Calculated properties

With r2SCAN+U, we obtain for V2SiO4 (Pmma) a bulk modulus B of 193 GPa.
With DFT-r2SCAN, we obtain for Cs2Rb3KTa2O8 (R3) a bulk modulus B of 20 GPa.
Calculations on ScMoC2 (P63/mmc) with DFT-PBEsol yield a bulk modulus B of 259 GPa.
With DFT-r2SCAN, we obtain for NaBeP (P4/nmm) a bulk modulus B of 55 GPa.
With r2SCAN+rVV10, we obtain for OsInGa2 (P-421m) a bulk modulus B of 129 GPa.
Calculations on CaYMg2Sn2Bi2 (P4mm) with DFT-r2SCAN yield a bulk modulus B of 40 GPa.
With DFT-r2SCAN, we obtain for AuZn2 (I4/mmm) a bulk modulus B of 112 GPa.
With DFT-r2SCAN, we obtain for Gd9Ti6NbO28 (Pm) a bulk modulus B of 150 GPa.
With DFT-r2SCAN, we obtain for LuCoTe (F-43m) a bulk modulus B of 113 GPa.
Calculations on Nd3Sc2Al3O12 (Ia-3d) with DFT-r2SCAN yield a bulk modulus B of 166 GPa.
Calculations on Sc5Si2S3 (Cmmm) with DFT-r2SCAN yield a bulk modulus B of 105 GPa.
With DFT-r2SCAN, we obtain for TiCu4Si (Cmcm) a bulk modulus B of 160 GPa.
Calculations on SiO2 (Fdd2) with DFT-r2SCAN yield a bulk modulus B of 111 GPa. In experiments on SiO2 (amorphous), the bulk modulus is 37.8 GPa (298 K).
Calculations on CoAlSe3 (R3m) with r2SCAN+rVV10 yield a bulk modulus B of 47 GPa.
Calculations on RaZrO3 (Pm-3m) with DFT-r2SCAN yield a bulk modulus B of 160 GPa.
With r2SCAN+rVV10, we obtain for K5Re(CN)6 (C2/m) a bulk modulus B of 35 GPa.
Calculations on Zn(OH)2·H2O (R3) with DFT-r2SCAN yield a bulk modulus B of 24 GPa.
Calculations on Mg4CuAg3Sb4 (P-43m) with DFT-r2SCAN yield a bulk modulus B of 67 GPa.
With DFT-r2SCAN, we obtain for Mn4FeGe3 (P-31m) a bulk modulus B of 109 GPa.
Calculations on MgBeSiS4 (I-4) with r2SCAN+rVV10 yield a bulk modulus B of 52 GPa.
Calculations on BaSr3OTe3 (P4/nmm) with DFT-r2SCAN yield a bulk modulus B of 32 GPa.
With DFT-r2SCAN, we obtain for Lu2CrTh3O12 (Cmmm) a bulk modulus B of 172 GPa.
With DFT-r2SCAN, we obtain for La2Ni2Te (R-3m) a bulk modulus B of 71 GPa.
Calculations on MoSb2O6 (Fmm2) with r2SCAN+U yield a bulk modulus B of 42 GPa.
With DFT-PBEsol, we obtain for Na2Li2Cu3Ge2C6 (P-3m1) a bulk modulus B of 68 GPa.
Calculations on Ru8Al4Ge3Si6 (C2/c) with DFT-r2SCAN yield a bulk modulus B of 196 GPa.
With DFT-r2SCAN, we obtain for SnGeSi2 (Pna21) a bulk modulus B of 74 GPa.
Calculations on La3YCr4O16 (P1) with r2SCAN+U yield a bulk modulus B of 107 GPa.
Calculations on Ag3Cu8AuO6 (C2/m) with r2SCAN+U yield a bulk modulus B of 88 GPa.
Calculations on Na3Al2V3O12 (Ia-3d) with DFT-r2SCAN yield a bulk modulus B of 109 GPa.
With r2SCAN+rVV10, we obtain for RhSi4O8N2Br (P21/m) a bulk modulus B of 30 GPa.
With DFT-r2SCAN, we obtain for CaLu2O4 (Pnma) a bulk modulus B of 127 GPa.